{"compound": "Sr2Nd2O5", "space_group": "Cmcm", "method": "r²SCAN", "crystal density [g/cc]": 5.96, "ΔE vs. competing phases [meV atom⁻¹]": 44}
{"compound": "Pd4Cu3Hg8", "space_group": "I4/mmm", "method": "r²SCAN", "crystal density [g/cc]": 14.17, "ΔE vs. competing phases [meV atom⁻¹]": 123, "cohesion energy [eV atom⁻¹]": 2.14, "total DOS at the Fermi energy [per eV per atom]": 0.34}
{"compound": "calcite-type MgCO3", "method": "r²SCAN", "crystal density [g/cc]": 3.02, "ΔE vs. competing phases [meV atom⁻¹]": -150, "cohesion energy [eV atom⁻¹]": 5.78, "experiment": "density = 3 g/cm³ (magnesite, 288 to 293 K), cohesive energy = 2707.7 kJ/mol (298 K)"}
{"compound": "K2Mo6N9", "space_group": "P-62m", "method": "r²SCAN", "crystal density [g/cc]": 6.30, "ΔE vs. competing phases [meV atom⁻¹]": 44, "cohesion energy [eV atom⁻¹]": 5.16, "total DOS at the Fermi energy [per eV per atom]": 0.26}
{"compound": "Ta7W", "space_group": "Im-3m", "method": "r2SCAN+rVV10", "crystal density [g/cc]": 17.18, "ΔE vs. competing phases [meV atom⁻¹]": 19, "cohesion energy [eV atom⁻¹]": 8.36, "total DOS at the Fermi energy [per eV per atom]": 1.10}
{"compound": "EuPb2Bi", "space_group": "P4/mmm", "method": "r2SCAN+rVV10", "crystal density [g/cc]": 10.78, "ΔE vs. competing phases [meV atom⁻¹]": 12, "cohesion energy [eV atom⁻¹]": 3.32, "total DOS at the Fermi energy [per eV per atom]": 0.63}
{"compound": "Ru2TaGe", "space_group": "I4/mmm", "method": "r²SCAN", "crystal density [g/cc]": 12.85, "ΔE vs. competing phases [meV atom⁻¹]": 77, "cohesion energy [eV atom⁻¹]": 6.46, "total DOS at the Fermi energy [per eV per atom]": 0.42}
{"compound": "Sr4SnTeSe", "space_group": "I212121", "method": "r2SCAN+rVV10", "crystal density [g/cc]": 4.68, "ΔE vs. competing phases [meV atom⁻¹]": 99, "cohesion energy [eV atom⁻¹]": 3.85}